DFT results

formula	case	method	remark	result
surface reaction SiH₂F₂* → SiH₂F* + F* over ZrSi₂(021), Si-terminated, axes c < a < b	-	rev-vdW-DF2	not checked against measurements	energy change of the surface reaction, each species adsorbed on its own -0.85 eV
TiO₂ glass	reaction Ti-O + H2S → Ti-SH + H-O of one molecule with one Ti-O bond, at one 1.94 Å bond picked as typical, with the attacked Ti bonded to 6 O, and the leaving O to 3 Ti at angles of 113° and 134° to the bond	PBE0-D3(BJ) on r²SCAN+rVV10 geometries	the same calculation in r2SCAN+rVV10 missed its lab check on reaction energies; a learned potential made the glass; other bonds change too; the search is unsure in glasses with a metal; the molecule splits at another bond first	reaction energy ΔE referenced to the isolated molecule and the bare glass, negative if favorable 1.47 eV
dimerized Si(100)-(2×1) with one terminal Si-Cl bond per dimer atom	etch step (*O)2(*SiCl)SiCl → the surface without it + SiCl2(g) (SiCl2 leaving, with its neighbour's Cl; O inserted in two of its back bonds), 1.18 nm² cell	r²SCAN+rVV10	this method missed its lab check on desorption; for the first to leave a perfect terrace; other bonds change too	ΔE_r (final state: separated products) 3.62 eV
dissociation of adsorbed CHCC into adsorbed CCC and H on the Al/Ru-terminated RuAl(110) surface	-	RPBE//rev-vdW-DF2	not checked against measurements	energy change of the surface reaction, each species adsorbed on its own 0.24 eV
Ge(111), with one H on each top Ge atom	reaction Ge-H* + Ti(NMe2)4 → Ge-Ti(NMe2)3* + HNMe2 (ligand exchange on a hydrogen-ended surface), 1.25 nm² cell	RPBE//r²SCAN+rVV10	not checked against measurements	E(separated products) − E(separated reactants) 0.47 eV
reaction Zr(CH3O)(MeCp)2(CH3)* + H* → Zr(CH3O)(MeCp)(CH3)* + MeCpH* on Al-terminated D023-ZrAl3(110)	MeCpH: 1-methylcyclopentadiene	rev-vdW-DF2	this method puts whole depositions too far uphill	energy change of the surface reaction, each species adsorbed on its own -0.41 eV
conversion of adsorbed HCOOH to adsorbed COOH plus adsorbed hydrogen on Rh(211) covered beforehand by 1.7 hfac per nm²	1.78 nm² cell, hfac: hexafluoroacetylacetonate	optB88-vdW//rev-vdW-DF2	not checked against measurements; the layer has a lower arrangement that the search missed; the search may have missed a lower arrangement of the layer	energy change of the surface reaction, each species adsorbed on its own -0.56 eV
bare TiN(100)	reaction WF6 → WF5* + F* (dissociative adsorption), 1.16 nm² cell	rev-vdW-DF2//r²SCAN+rVV10	not checked against measurements; its electronic state is in doubt; the path was followed in a higher electronic state	energy of reaction, from isolated reactants to product -4.08 eV